ZnAg2SiTe3S (Cm) by phonons at Γ and the response to a field (r2SCAN) => AMSET input static dielectric constant ε_0 11.4, effective polar phonon frequency in energy units 23 meV
Ho2SBr2 (R-3m) by r2SCAN, for the best-conducting or the mean polarisation => first plasmon energy E_p (best-conducting or mean polarisation) 2.43 eV